When H at the coherently matched interface of an h-BN bilayer with Cu(111) (1 solute per 0.66 nm², 1:1 surface unit cell match, twist angle 0°, BN strain 0.7% and 0.7%) is calculated with RPBE+D4 (remark: not checked against measurements; an idealized interface, with no sites tried inside the BN), the energy change on moving the solute from an interstitial site in bulk Cu to the most stable segregation site is -0.51 eV.